DFT results

| compound | symmetry | system | functional | remark | result | experimental value |
|---|---|---|---|---|---|---|
| chalcopyrite silver gallium ditelluride | - | Hf substituting for Ag, site fraction 1/8 | hybrid DFT (HSE06) | doubtful: the moment doesn't fit the electron count, so bands are partly filled on this k-mesh | calculated largest energy gap near the Fermi level 0.923 eV; calculated highest occupied to lowest unoccupied eigenvalue gap 0.000 eV; net spin magnetization integrated over the cell 0.750 μ_B; maximum local spin moment 0.440 μ_B | undoped AgGaTe2 (chalcopyrite, I-42d): band gap 1.32 eV (direct) |
| Hf2TiNbSi8 | C222, #21 | neutral antisite Hf on the Si sublattice (next to 3 Hf, 1 Nb, 9 Si and 1 Ti), 36-atom simulation cell, with respect to the elemental phases | rev-vdW-DF2 | doubtful: it includes the strain energy of another functional's geometry | formation energy E_f 1.29 eV | - |
| Ga3Al3P2As4 | Pm, #6 | Te substituting for As (site 4 of 4), site fraction 1/8 | hybrid DFT (HSE06) | - | calculated largest energy gap near the Fermi level 1.669 eV; calculated highest occupied to lowest unoccupied eigenvalue gap 0.000 eV | - |
| hexagonal uranium disilicide (11-20) | - | 6.0 Å thick | PBEsol+SOC | doubtful: differences from other cells or methods may come from unequal k-meshes, smearings or other settings | net spin moment 0.53 μB/atom | - |
| Fe14CoNi | I4/mmm, #139 | - | DFT (PBEsol) | - | net spin moment 2.22 μB/atom | - |
| TiV2C | Cmcm, #63 | - | rMS-RPBEl | doubtful: it includes the strain energy of another functional's geometry | heat of formation -0.41 eV atom⁻¹ | - |
| Zn2V3O8 | C2/m, #12 | Nb substituting for vanadium (site 1 of 2), site fraction 1/6 | HSEsol | - | calculated largest energy gap near the Fermi level 1.894 eV; calculated highest occupied to lowest unoccupied eigenvalue gap 1.894 eV; net spin magnetization integrated over the cell 2 μ_B; maximum local spin moment 1.609 μ_B | - |
| In4AsSb3 | Pm | neutral Sb vacancy (site 3 of 3), 32-atom cell, from the pure elements | hybrid DFT (HSE06) | doubtful: it includes the strain energy of another functional's geometry | formation energy E_f 2.51 eV | - |